Calculated properties

r²SCAN ΔSCF on r²SCAN+rVV10 geometries predicts that a surface Si atom (bonded to 3 Si, and to N of the adsorbate; 0.2 Å below the adsorbate-free surface's top heavy atom) beside intact adsorbed SiMe3(NMe2) on bare Si(100), with buckled dimers (p(2×2)) (coverage 0.85 per nm²) (remark: its lab check passed, but had no case like this) has a Si 2p3/2 core ionization energy (relative to the vacuum level of the surface with no adsorbate, calibrated using one experimental peak) of 105.07 eV, a Si 2p3/2 BE shift from the substrate signal of 0.82 eV, a Si 2p3/2 initial-state shift vs. the substrate line of 0.74 eV and a ΔBE_final(Si 2p3/2) vs. substrate peak of 0.08 eV.